Computed values

CoAuCuSn3 in P-3m1, #164, (10-10) face, 7.0 Å film; r2SCAN+rVV10; work function: 4.37 eV
CsCuC2 in P42/mmc, #131, neutral vacancy on the C sublattice, 32-atom cell; PBEsol; net spin moment of the cell: 2 μB
Mg2LaPt in Cmcm, #63; r²SCAN; elastic Debye temperature: 245.3 K
LaY2Lu3N6 in C2/m, #12; r²SCAN; volume: 14.7 Å³ per atom
Ba2As in Fm-3m, #225, (110) face, 10.9 Å film; MACE-MPA-0 (machine-learned potential); surface energy: 0.31 J/m²
TiPd12Sn3 in P4/mmm, #123, neutral Pd-on-Sn antisite defect (site 2 of 2), 32-atom cell, from the pure elements; optB88-vdW (remark: doubtful: it includes the strain energy of another functional's geometry); formation energy: 1.04 eV
Nb2CuZn3 in P63/mmc, neutral Cu vacancy, 36-atom cell; r²SCAN (remark: doubtful: the result may have an error that comes from the set-up or the analysis); mean outward shift of the defect site's first shell of neighbours: -0.084 Å
Sc4Ru3Pd in P4/mmm, #123, neutral vacancy on the Ru sublattice (site 1 of 3), 32-atom cell; r²SCAN; mean outward shift of the defect site's first shell of neighbours: -0.009 Å; largest shift of a host atom: 0.012 Å
Co10Ni3Pt3 in Imm2, #44; MACE-MPA-0 (machine-learned potential); formation energy: -0.02 eV per atom
Y5Sc3 in P4mm, #99; r²SCAN; lattice constant a: 4.982 Å; lattice constant c: 9.665 Å
Ta5Mo2 in I4/mmm, #139, (001) face, 11.4 Å film; r²SCAN; calculated band gap: 0.00 eV
Sr2CaPt7Al2 in R-3m, #166, Cd substituting for Al, 25% Cd; r²SCAN; lattice constant a: 5.598 Å; lattice constant c: 25.49 Å; mean distance from the doped site to its 6 nearest neighbours: 2.641 Å; change in volume per atom: 1.538 %
MgScRhPd in F-43m, #216, (110) face, 4.5 Å film; r²SCAN (remark: doubtful); work function: 3.92 eV
Ba2SrCaSe3S in Pm, #6; PBEsol; hole mass (harmonic mean over directions): 0.478 m_e; shear modulus (Hill average): 26.83 GPa; Young's modulus (Hill average): 67.25 GPa; highest zone-centre vibration of the computed cell: 201.1 cm⁻¹; energy of mixing from Ba2SrCaSe4 and Ba2SrCaS4 in the P2/m structure: 3.081 meV/atom; Poisson's ratio (Hill average): 0.253
CuAgAl2S2Te2 in P1, #1; HSE06; calculated band gap: 2.43 eV
Pt5NiGeSi2 in C2, #5; r2SCAN+SOC; density of states within about 0.4 eV of the Fermi level: 0.322 states/eV per atom
HfV3N4 in Pm-3m, #221; SevenNet-l3i5 (machine-learned potential); volume: 9.7 Å³ per atom
Na3TaTe4 in R3m, #160; r²SCAN; volume: 32.6 Å³ per atom
Ta3W2Mo4 in P-3m1, #164, neutral vacancy on the Mo sublattice (next to 4 Ta and 4 W), 36-atom cell; optB88-vdW; density of states within about 0.4 eV of the Fermi level: 0.576 states/eV per atom
CsVMo2O8, (10-10)-oriented film, about 15 Å thick; HSE06; calculated band gap: 1.24 eV
Ta2NbRu3GeSi2 in Amm2, #38; AM05 (remark: doubtful: it includes the strain energy of another functional's geometry); formation energy: -0.58 eV per atom
TaAl2C2 in P63/mmc, neutral Al-on-Ta antisite, 40-atom cell; PBEsol; mean outward shift of the defect site's first shell of neighbours: -0.043 Å; largest shift of a host atom: 0.051 Å
Ta2W in Cmcm, #63; PBEsol; volume: 16.9 Å³ per atom
NaAg2TlSe2 in P-3m1, #164, Br substituting for Se, 1 in 18; vdW-DF; calculated gap between filled and empty levels: 0.000 eV
HfTaSb2 in P21, #4; HISS; calculated band gap: 0.00 eV
AsSeCl, neutral Cl vacancy in a sheet, 36-atom cell; HSEsol (remark: doubtful); ionization potential: 5.53 eV
ZnPb2SnSe2S2 in P21/m, #11; r²SCAN (remark: doubtful: it includes the strain energy of another functional's geometry); formation energy: -0.58 eV per atom
Si in Ia-3, Ga substituting for Si, 1 in 64; r²SCAN; substitution energy: 0.37 eV
La4Te7 in Cmm2, #35, neutral vacancy on the La sublattice, 33-atom cell, La-rich; HSE06 (remark: doubtful: it includes the strain energy of another functional's geometry); formation energy: 5.23 eV
SnZnSeTe, two-dimensional crystal; WC (remark: doubtful); ionization potential: 5.98 eV
Ga7Te10 in R32, Pt substituting for Te (site 3 of 5), 1 in 20; PET-OMat-S (machine-learned potential); substitution energy: 0.65 eV
BaN3Cl in P21/m, #11; HSE06; calculated band gap: 5.41 eV